ZnCdO2 (Pmn21, no. 31)
functional: r²SCAN
εs: 11.7